First-principles data

Compound  Symmetry  System  Theory  Result
ordered Mg0.75Zn0.25O(11-20) surface  No. 166  slab thickness = 7.5 Å  SevenNet-0 (machine-learned potential)  surface energy 2.00 J/m²
AlB3N4  -  free-standing 2D crystal  GGA-PBEsol  conduction band minimum below the vacuum level 1.48 eV
Al2In6Sb5As3  No. 5  -  AM05  ΔHf -0.15 eV atom⁻¹
SnZn2GeN4  No. 7  gallium-for-germanium substitution, 1/4 substitution  r2SCAN+SOC  substitution energy 1.19 eV
wurtzite BeO  P63mc  neutral Be vacancy, 36-atom cell, Be-rich  MACE-MPA-0 (machine-learned potential)  formation enthalpy 8.00 eV
ordered SnS0.5Se0.5  No. 26  free-standing 2D crystal, 3-layer  LDA  conduction-band effective mass 0.15 m_e
HgCdMg2Te4(010) surface  No. 8  slab thickness = 9.3 Å  GGA-PBE  ⟨dNN⟩ 2.789 angstrom; slab thickness between the outermost nuclei 7.526 angstrom; shortest interatomic distance 2.757 angstrom
Zr3Hf3CN5  No. 157  -  PET-MAD-S 1.6 (machine-learned potential)  Hill shear modulus 163.4 GPa; VRH-averaged elastic modulus E 399.4 GPa; highest zone-center phonon frequency of the computed cell 676.3 1/cm; enthalpy of mixing ΔH_mix from the P-6m2 end members HfZrN2 and HfZrC2 -19.40 meV atom⁻¹; Poisson's ratio (Voigt–Reuss–Hill average) 0.222; polycrystalline longitudinal sound velocity 6.653 km/s
Al2GaAs3(100) surface  No. 119  slab thickness = 4.0 Å  HSE  conduction band minimum below the vacuum level 3.48 eV
orthorhombic barium hydride(010) surface  -  slab thickness = 6.2 Å  GGA-PBEsol  slab thickness between the outermost nuclei 4.716 angstrom; shortest interatomic distance 2.413 angstrom
Sn2CGe  No. 115  -  GGA-PBE  density of states within about 0.4 eV of the Fermi energy 0.219 states/eV per atom
Al2YLaO6  No. 155  neutral aluminum-on-lanthanum antisite defect, 40-atom supercell, referenced to the pure elements  GGA-PBEsol  formation enthalpy 4.58 eV